TeSe (F-43m) was studied in revTPSS, where its electronic density of states near the Fermi level (within about 0.2 eV) equals 0.969 states/eV per atom and its average Fermi velocity equals 4.790 10⁵ m/s.

Within DFT-PBEsol, Sn2ZrAg2Sr (R3m) (+0.8% biaxial strain in the (0001) plane) is found to have an electronic density of states near the Fermi level (within about 0.2 eV) of 0.197 states/eV per atom, a strain energy of 1.208 meV atom⁻¹ and a mean in-plane stress σ_∥ (positive = tensile) of 0.974 GPa.

Zn2SSe (R3m) (-0.8% uniaxial strain along [0001]) was studied in DFT-PBEsol, where its atomic volume equals 20.7 Å3/atom.

PNbS4 (I-4) (-1% biaxial strain in the (001) plane) was studied in SevenNet-l3i5 (machine-learned potential) (remark: without LO-TO splitting), where its highest Γ-point phonon frequency equals 394 cm^-1.

FeB-type titanium monosilicide (+1.5% biaxial strain in the (001) plane) was studied in DFT-r2SCAN, where its atomic volume equals 15.1 Å3/atom.

Within SevenNet-0+D3(BJ) (machine-learned potential), 1T-tin diselenide (+3% biaxial strain in the (0001) plane) is found to have a lowest zone-center optical phonon frequency (negative if imaginary) of 118.6 cm^-1.

CdPbS2 (R3m) was studied in DFT-r2SCAN, where its effective mass of electrons equals 0.73 m_e.

Within DFT-r2SCAN, rutile tungsten dioxide is found to have an electronic density of states near the Fermi level (within about 0.2 eV) of 0.244 states/eV per atom.